Within HSE06 on r2SCAN geometries, a Zn atom (neighbours O at 1.91, 1.96 and 1.97 Å; nearest metal Zn at 2.66 Å; 1.71 Å from the defect) at an O vacancy (charge +1; the missing O was bonded to 2 In and 2 Zn; nearest metals Zn at 1.7 Å, In at 2.1 Å, In at 2.2 Å, Zn at 2.9 Å and Zn at 3.4 Å) in a-InGaZnO (In:Ga:Zn = 5:1:3) (remark: not checked against measurements; a learned potential made the glass; the structure isn't a minimum in HSE06; it may ionize in a larger cell; the isotropic part lacks core polarization; this form is never the stable one in HSE06) is found to have an isotropic ⁶⁷Zn hyperfine coupling of 175 MHz, a principal ⁶⁷Zn hyperfine value (smallest in size) of 167 MHz, a principal ⁶⁷Zn hyperfine value (middle in size) of 168 MHz and a principal ⁶⁷Zn hyperfine value (largest in size) of 190 MHz. Within HSE06 on r2SCAN geometries, a Zn atom (neighbours O at 1.86, 1.88 and 1.92 Å; nearest metal Ga at 2.72 Å; 2.29 Å from the defect) at an O vacancy (charge +1; the missing O was bonded to 1 Ga and 3 Zn; nearest metals Ga at 1.8 Å, Zn at 2.3 Å, Zn at 2.3 Å, Zn at 2.4 Å and Zn at 3.5 Å) in amorphous gallium zinc oxide with an atomic Ga:Zn ratio of 1:5 (remark: not checked against measurements; a learned potential made the glass; the isotropic part lacks core polarization; this form is never the stable one in HSE06) is found to have an isotropic ⁶⁷Zn hyperfine coupling of -1.0 MHz, a principal ⁶⁷Zn hyperfine value (smallest in size) of -3.8 MHz, a principal ⁶⁷Zn hyperfine value (middle in size) of -4.2 MHz and a principal ⁶⁷Zn hyperfine value (largest in size) of 5.0 MHz. A Zn atom (neighbours O at 1.86, 1.88 and 2.02 Å; H at 1.65 Å; nearest metal Ga at 3.06 Å; 1.65 Å from the defect) at interstitial H (charge 0; as H on metal; nearest metals Zn at 1.6 Å, In at 2.1 Å, Zn at 3.2 Å, In at 3.5 Å and Ga at 3.6 Å) in low-density non-crystalline InGaZnO4 (mass density 4.75 g/cm³) was studied in HSE06 on r2SCAN geometries (remark: a learned potential made the glass; the structure isn't a minimum in HSE06; the isotropic part lacks core polarization; this form is never the stable one in HSE06), where its isotropic ⁶⁷Zn hyperfine coupling equals -92.0 MHz, its principal ⁶⁷Zn hyperfine value (smallest in size) equals -75.0 MHz, its principal ⁶⁷Zn hyperfine value (middle in size) equals -86.0 MHz and its principal ⁶⁷Zn hyperfine value (largest in size) equals -115 MHz. Within r²SCAN, a Zn atom (neighbours O at 1.88, 2.03, 2.03 and 2.06 Å; H at 2.00 Å; nearest metal Ga at 2.78 Å; 2.0 Å from the defect) at interstitial H (charge 0; as H on metal; nearest metals Zn at 1.7 Å, Zn at 2.0 Å, Ga at 3.0 Å, Ga at 3.1 Å and Ga at 3.1 Å) in amorphous gallium zinc oxide with an atomic Ga:Zn ratio of 1:1 (remark: a learned potential made the glass; the isotropic part lacks core polarization; this form is never the stable one in HSE06) is found to have an isotropic ⁶⁷Zn hyperfine coupling of -35.0 MHz, a principal ⁶⁷Zn hyperfine value (smallest in size) of -25.6 MHz, a principal ⁶⁷Zn hyperfine value (middle in size) of -33.8 MHz and a principal ⁶⁷Zn hyperfine value (largest in size) of -45.5 MHz.